With HSE06, we obtain for a Zn-for-Cu substitution (Zn_Cu) in Rh2CuSi in No. 225 (1 in 8) a substitution energy of -0.87 eV. With GLLB-SC, we obtain for ordered Sr1.5Ca0.5GeS4 in No. 5 a mean electron effective mass of 0.55 electron masses. With HSE06, we obtain for BaPbTiSnO6 in Pmmm a volume of 13.0 Å³ per atom. Calculations on neutral antisite La on the Ga sublattice (La_Ga) (4-fold site) in La2Ir4CuGa3 in No. 115 (30-atom cell, from the pure elements) with r2SCAN yield a formation energy of 0.65 eV. With PBEsol, we obtain for LiAuS2 in C2/m a volume of 19.0 Å³ per atom. With r²SCAN+rVV10, we obtain for the CoCu2Al2 (110) surface in No. 107 (6.3 Å film) (remark: doubtful) a spin polarisation near the Fermi level of -11.63 %. With BEEF-vdW, we obtain for a neutral Ca-site vacancy (V_Ca) in CaSc2SiN4 in No. 63 (48-atom cell, from the pure elements) (remark: doubtful: it includes the strain energy of another functional's geometry) a formation energy of 5.33 eV. With r²SCAN+rVV10, we obtain for Ir substituting for Rh in RhTe6I3 in R-3c (1 in 4) a substitution energy of 0.28 eV. Calculations on ordered PbS0.25Se0.5Te0.25 in No. 65 with r2SCAN yield a lattice constant a of 8.785 Å, a lattice constant b of 12.43 Å and a lattice constant c of 4.396 Å. With PBEsol, we obtain for the Mg2LaInSi (100) surface in No. 107 (6.6 Å film) a work function of 3.73 eV. With AM05, we obtain for a neutral Sn-site vacancy (V_Sn) (14-fold site) in Nb4Sn3 in No. 139 (35-atom cell, Nb-rich) (remark: doubtful: it includes the strain energy of another functional's geometry) a formation energy of 2.30 eV. Calculations on Na2CrO4 in No. 121 with r2SCAN yield a calculated smallest direct gap of 3.347 eV. With HSE06, we obtain for a neutral Mg interstitial in spinel MgSc2Se4 in Fd-3m (28-atom cell) (remark: doubtful) a net spin moment of the cell of 0.000 μB. Calculations on a Ta-for-Ti substitution (Ta_Ti) in Ti8Co2PdSb4 in No. 5 (1 in 16) with PBEsol yield a substitution energy of 0.64 eV. Calculations on a (10-11) film of Co2PdNi2 (about 9 Å thick (on the ordered crystal's own axes), with Ru for the outermost Pd) with r2SCAN yield a net magnetic moment of 1.22 μB per atom. Calculations on AgBiF4 in No. 109 with HISS+SOC yield a mean electron effective mass of 1.39 electron masses.